{"formula": "CH3CH2CH/Ni(111)", "xc": "rev-vdW-DF2", "nearest surface Ni distance from adsorbate C [Å]": 1.91, "nearest surface Ni distance from adsorbate H [Å]": 1.65, "longest C–H bond in the adsorbed species [Å]": 1.20, "max. C-C bond length (adsorbate) [Å]": 1.53}